DFT results

Within PBEsol, Bi3SeS3 (space group P21/m, no. 11) is found to have a min. optical phonon freq. at Γ (imag. as negative) of 24.23 1/cm.
A Nb_Ga center in delafossite GaCuO2 (space group R-3m, no. 166) (with 25% niobium) was studied in HISS (remark: doubtful: differences from other cells or methods may come from unequal k-meshes, smearings or other settings), where its largest local spin magnetic moment μ_spin equals 1.052 Bohr magnetons.
Within r²SCAN+D4, the (010) surface of Ca5MgS6 (space group C2/m) (11.8 Å film) is found to have a calculated minimum vertical band gap of 2.836 eV.
A Ta_V center in Ru2VSi (space group P4/mmm, no. 123) (1/8 substitution) was studied in PBEsol+DMFT, where its max. long-lived d moment (PM state) equals 0.670 Bohr magnetons and its max. d-shell μ_inst equals 1.904 Bohr magnetons.
Sr2P (11-20) (space group R-3m, no. 166) (slab thickness = 11.1 Å) was studied in r²SCAN+rVV10, where its specific surface energy equals 0.69 J/m^2.
AgMgBaGe2 (space group I-4m2, no. 119) was studied in PBEsol, where its elastic stiffness coefficient c33 equals 93.67 GPa, its elastic stiffness coefficient c44 equals 50.04 GPa, its VRH Poisson's ratio equals 0.222, its longitudinal acoustic velocity (polycrystalline average) equals 4.263 km s⁻¹, its S-wave velocity of the polycrystalline material equals 2.548 km s⁻¹ and its Debye temperature from elastic wave velocities equals 295.8 K.
Within r²SCAN, Zn8NbZr2Hf (space group Cm, no. 8) is found to have a density of states within about 0.4 eV of the Fermi energy of 0.860 states/eV per atom.
Sc substituting for Zn (site 2 of 2) in 4H-ZnS (space group P63mc) (1 in 16) was studied in DSH, where its calculated energy gap between occupied and unoccupied states equals 0.000 eV.